First-principles data

At the DFT (r2SCAN) level, Al(N3)3 (space group R32) shows a total magnetic moment per atom of 0.00 Bohr magnetons per atom.
According to r2SCAN+U, Mn3Cl8 (space group C2/m) has a total magnetic moment per atom of 0.00 Bohr magnetons per atom.
According to DFT (r2SCAN), full-Heusler Pd2HfIn has a total magnetic moment per atom of 0.00 Bohr magnetons per atom.
According to DFT (r2SCAN), Ca2Pt3Si5 (space group Ibam) has a total magnetic moment per atom of 0.00 Bohr magnetons per atom.
According to DFT (r2SCAN), Cs2SbCl6 (space group C2/m) has a total magnetic moment per atom of 0.00 Bohr magnetons per atom.
At the DFT (r2SCAN) level, UNb4N5 (space group P63/mmc) (remark: the magnetic order is undecided) shows a total magnetic moment per atom of 0.19 Bohr magnetons per atom.
According to r2SCAN+rVV10, YAg2BiSe4 (space group Imma) has a total magnetic moment per atom of 0.00 Bohr magnetons per atom.
According to r2SCAN+rVV10, K2ReI2Cl4 (space group I4/mmm) has a total magnetic moment per atom of 0.00 Bohr magnetons per atom.
At the DFT-PBE level, Th2TeI2 (space group R-3m) shows a total magnetic moment per atom of 0.00 Bohr magnetons per atom.
At the DFT (r2SCAN) level, K4Sb3AsO12 (space group R-3m) shows a total magnetic moment per atom of 0.00 Bohr magnetons per atom.
According to DFT-PBE, Sc2HfO4S (space group P63/mmc) has a total magnetic moment per atom of 0.00 Bohr magnetons per atom.
At the DFT (r2SCAN) level, PbSnO3 (space group R-3) shows a total magnetic moment per atom of 0.00 Bohr magnetons per atom.
According to DFT (r2SCAN), NiAsP (space group P213) has a total magnetic moment per atom of 0.00 Bohr magnetons per atom.
According to DFT-PBE, ScSnSe2Br (space group Pnma) has a total magnetic moment per atom of 0.00 Bohr magnetons per atom.
At the DFT (r2SCAN) level, ZrNBr (space group Pmmn) shows a total magnetic moment per atom of 0.00 Bohr magnetons per atom.
At the DFT-PBE level, CdHfO3 (space group Pnc2) shows a total magnetic moment per atom of 0.00 Bohr magnetons per atom.
At the HSE06+D3 level, HI (space group Cmc21) shows a total magnetic moment per atom of 0.00 Bohr magnetons per atom.
According to DFT (r2SCAN), Y6Co6Ni16Sn (space group Fm-3m) has a total magnetic moment per atom of 0.46 Bohr magnetons per atom.
At the r2SCAN+rVV10 level, MgSe (space group I-43m) shows a total magnetic moment per atom of 0.00 Bohr magnetons per atom.
At the DFT (r2SCAN) level, BaCu3O4 (space group Cmmm) shows a total magnetic moment per atom of 0.00 Bohr magnetons per atom.
According to DFT (r2SCAN), ScRu2Si (space group Fm-3m) has a total magnetic moment per atom of 0.00 Bohr magnetons per atom.
According to r2SCAN+rVV10, Ag2SnTe2 (space group P2/c) has a total magnetic moment per atom of 0.00 Bohr magnetons per atom.
At the r2SCAN+rVV10 level, TlAuS2 (space group C2/c) shows a total magnetic moment per atom of 0.00 Bohr magnetons per atom.
At the DFT-PBE level, HoRhBi (space group Pnma) (remark: 4f moments left out) shows a total magnetic moment per atom of 0.00 Bohr magnetons per atom.